Calculated properties

SrN in C2/m
functional: r2SCAN
√⟨v_F²⟩: 2.26 10⁵ m/s
r2SCAN plasma frequency anisotropy ω$_p$,max/ω$_p$,mid: 1.6

NaPd$_3$O$_4$ in Pm-3n
functional: r2SCAN
√⟨v_F²⟩: 3.52 10⁵ m/s

YZn3 in Pnma
functional: r2SCAN
√⟨v_F²⟩: 4.83 10⁵ m/s
plasma frequency anisotropy ω$_p$,mid/ω$_p$,min: 1.2

Ta$_2$GeC in P6$_3$/mmc
functional: r2SCAN
√⟨v_F²⟩: 6.48 10⁵ m/s

Sc$_4$Sn$_2$Ge in I-42d
functional: r2SCAN
√⟨v_F²⟩: 1.86 10⁵ m/s

MgGaGe in P4/nmm
functional: r2SCAN
√⟨v_F²⟩: 10.60 10⁵ m/s
plasma frequency anisotropy ω$_p$,mid/ω$_p$,min: 1.4

Pd$_2$Be in I4/mmm
functional: r2SCAN
√⟨v_F²⟩: 9.08 10⁵ m/s

La$_5$Sn$_3$ in I4/mcm
functional: r2SCAN
√⟨v_F²⟩: 2.25 10⁵ m/s
plasma frequency anisotropy ω$_p$,mid/ω$_p$,min: 1.0

Y2Cu2Cd in P4/mbm
functional: r2SCAN
√⟨v_F²⟩: 4.14 10⁵ m/s

cubic perovskite KBiO3 in Pm-3m
functional: r2SCAN
√⟨v_F²⟩: 2.74 10⁵ m/s

TiNb$_2$O$_3$ in P4/mmm
functional: r2SCAN
√⟨v_F²⟩: 5.29 10⁵ m/s

V$_2$Mn$_3$Si$_2$ in Immm
functional: r2SCAN
√⟨v_F²⟩: 3.12 10⁵ m/s
majority-spin plasma frequency squared minus minority-spin plasma frequency squared: 1.1 eV²

TaWTe in P4/nmm
functional: r2SCAN
√⟨v_F²⟩: 4.82 10⁵ m/s
difference between the maximum and minimum plasma frequencies (r2SCAN): 2.93 eV

Y$_3$Ru$_2$Te$_2$ in R-3m
functional: r2SCAN
√⟨v_F²⟩: 3.59 10⁵ m/s
plasma frequency anisotropy ω$_p$,mid/ω$_p$,min: 1.5

BaNi$_2$H$_6$ in P6/mmm
functional: r2SCAN
√⟨v_F²⟩: 3.11 10⁵ m/s
plasma frequency anisotropy ω$_p$,mid/ω$_p$,min: 1.3

Nb$_5$Se$_2$S$_2$ in C2/m
functional: r2SCAN
√⟨v_F²⟩: 3.66 10⁵ m/s
ω$_p$,max/ω$_p$,min: 1.40

NaIr$_3$O$_9$ in P-3m1
functional: r2SCAN
√⟨v_F²⟩: 3.11 10⁵ m/s

UReB$_2$ in Pnma
functional: r2SCAN
√⟨v_F²⟩: 1.58 10⁵ m/s

Zr$_2$HCl$_2$ in C2/m
functional: r2SCAN
√⟨v_F²⟩: 4.72 10⁵ m/s
r2SCAN plasma frequency anisotropy ω$_p$,max/ω$_p$,mid: 1.4

Hf$_{10}$In$_3$Sb$_3$ in P-62m
functional: r2SCAN
√⟨v_F²⟩: 3.33 10⁵ m/s

BaMg$_4$Ge$_3$ in P4/mmm
functional: r2SCAN
√⟨v_F²⟩: 3.65 10⁵ m/s
plasma frequency anisotropy ω$_p$,mid/ω$_p$,min: 1.1

La3NiN in Pnma
functional: r2SCAN
√⟨v_F²⟩: 2.37 10⁵ m/s

ScAuSi in P63mc
functional: r2SCAN
√⟨v_F²⟩: 2.49 10⁵ m/s

AgMo$_6$Se$_2$S$_6$ in R-3
functional: r2SCAN
√⟨v_F²⟩: 2.06 10⁵ m/s
ω$_p$,max/ω$_p$,min: 1.20

MoRuP in Pnma
functional: r2SCAN
√⟨v_F²⟩: 2.48 10⁵ m/s

Ta$_3$Ru$_4$Rh$_2$B$_6$ in P1
functional: r2SCAN
√⟨v_F²⟩: 1.49 10⁵ m/s

η-TiNi$_3$ in P6$_3$/mmc
functional: r2SCAN
√⟨v_F²⟩: 3.12 10⁵ m/s

E-phase TiNiSi
functional: r2SCAN
√⟨v_F²⟩: 2.28 10⁵ m/s

Zr$_5$Sn$_3$ in P6$_3$/mcm
functional: r2SCAN
√⟨v_F²⟩: 3.41 10⁵ m/s

LaHCl in P4/nmm
functional: r2SCAN
√⟨v_F²⟩: 2.76 10⁵ m/s
plasma frequency anisotropy ω$_p$,mid/ω$_p$,min: 4.1

MgSc3O4 in Pm-3m
functional: r2SCAN
√⟨v_F²⟩: 7.06 10⁵ m/s

Fe$_2$PtGe in F-43m
functional: r2SCAN
√⟨v_F²⟩: 6.66 10⁵ m/s
majority-spin plasma frequency squared minus minority-spin plasma frequency squared: 27.1 eV²